{"formula": "α-quartz SiO2", "case": "complex of carbon replacing silicon and aluminum replacing silicon, charge -1, C1 symmetry, local vibrational mode: the 2nd highest of 5, in a phonon gap", "xc": "PBEsol at r2SCAN's lattice", "remark": "its lab check passed, but had no case like this", "harmonic vibrational frequency [cm^-1]": 954}
{"formula": "otherwise H-saturated Si(110) surface", "case": "band of the antisymmetric deformation of GeH3 bonded to Ge (2 modes per cell) at the reacting site before the step GeH3* → GeH* + H2(g) (at two bonded surface atoms (Ge-GeH3 and Ge-H)), lateral cell size 1.3 nm²", "xc": "PBEsol", "intensity-weighted harmonic frequency ΣI_iω_i/ΣI_i [cm^-1]": 836}